Q: What does HSE06 hybrid DFT give for Tl2Ti2O5 in C2/m?
A: The formation energy is -2.33 eV per atom.

Task: estimate the r2SCAN meta-GGA result for the (10-2) surface of TbMoO4F in P21/c.
Answer: surface energy 0.46 J/m²

Q: What does r2SCAN meta-GGA give for Sc5P4Se in I4/m?
A: The volume is 19.1 Å³ per atom.

Task: estimate the r2SCAN+rVV10 result for MgCN2 in R-3m.
Answer: bulk modulus 109 GPa

Task: estimate the Boltzmann equation in r2SCAN result for YCuTe2 in #156 (temperature: 300).
Answer: mean lattice thermal conductivity at 300 K by the Boltzmann equation in r2SCAN 3.86 W/(m K), lattice thermal conductivity in r2SCAN at 300 K in the worst direction 3.10 W/(m K), ratio of the lattice thermal conductivity in r2SCAN at 300 K in the best direction to that in the worst 1.37, mean width of the phonons, as a share of their frequency, in r2SCAN at 300 K 2.0 % and share of the lattice thermal conductivity that is tunnelling between modes at 300 K by the Boltzmann equation in r2SCAN 2.26 %

Task: estimate the r2SCAN meta-GGA result for double perovskite Sr2CrTaO6.
Answer: volume 12.3 Å³ per atom

Q: What does r2SCAN+rVV10 give for ThHf2N4 in Cmcm?
A: The shear modulus is 133 GPa and the Young's modulus is 334 GPa.

Q: What does r2SCAN, harmonic give for AgZn2F5 in Cmcm?
A: The top of the phonon spectrum by r2SCAN is 490 cm⁻¹, the lowest phonon among the waves that double the cell (negative if imaginary) by r2SCAN is 26 cm⁻¹, the ratio of the lowest phonon gap's upper edge to its lower (1 if there is no gap) by r2SCAN is 1, the root-mean-square displacement of F along one axis at 0 K by r2SCAN is 0.0673 Å, the mean frequency of F's phonons by r2SCAN is 270.4 cm⁻¹ and the mean force constant of F by r2SCAN is 99 N/m.

Task: estimate the r2SCAN meta-GGA result for layered perovskite Sr2RuO4 in I4/mmm.
Answer: density 5.88 g/cm³, energy above competing phases -10 meV/atom, cohesive energy 5.38 eV/atom and states at Fermi level 0.23 per eV per atom
In the lab, it shows a density of 5.911 g/cm³ (K2NiF4 type).

Q: What does r2SCAN+U give for MnCrF5 in #15?
A: The free path beyond which half of the heat is carried at 300 K by the Boltzmann equation in r2SCAN+U is 1.7 nm and the share of the heat-carrying phonons' scattering that is by four-phonon collisions at 300 K by the Boltzmann equation in r2SCAN+U is 27.0 %.

Q: What does HSE06+D3 give for ZrP2O6F2 in #164?
A: The magnetic moment is 0.00 μB per atom.

Q: What does r2SCAN meta-GGA give for Ti4VGe3 in #140?
A: The shear modulus is 87 GPa and the Young's modulus is 217 GPa.

Q: What does AMSET without the carriers' screening of phonons (r2SCAN's bands fitted to HSE06's, with spin-orbit coupling) give for lead metastannate in #148?
A: The share of polar phonons in the pure crystal's scattering of electrons at 900 K is 89 %, the ratio of the best axis's peak power factor with electrons at 900 K by AMSET to the worst axis's at that doping is 1.6, the peak power factor with electrons at 900 K by AMSET along the best axis is 9.8 μW/(cm K²), the conductivity with 10¹⁹ electrons per cm³ at 900 K by AMSET is 3 S/cm and the mobility with 10¹⁹ electrons per cm³ at 900 K by AMSET is 2 cm²/(V s).

Task: estimate the r2SCAN meta-GGA result for CuMnBr4 in #82.
Answer: volume 31.6 Å³ per atom

Q: What does r2SCAN meta-GGA give for La3Re2O10 in #12?
A: The formation energy is -2.86 eV per atom.

Q: What does r2SCAN+rVV10 give for Zn2InPN4 in #82?
A: The shear modulus is 87 GPa and the Young's modulus is 225 GPa.